First-principles data

rev-vdW-DF2 run on Ru(C2H5)F4/Ru(0001) finished: shortest Ru(adsorbate)–Ru(surface) bond length = 2.53 Å, minimum bond length from adsorbed-species carbon to surface ruthenium = 2.35 Å, minimum bond length from adsorbed-species hydrogen to surface ruthenium = 1.79 Å, minimum bond length from adsorbed-species fluorine to surface ruthenium = 2.02 Å, d(Ru–C) in the adsorbate = 2.04 Å, d(C–H) in the adsorbate = 1.23 Å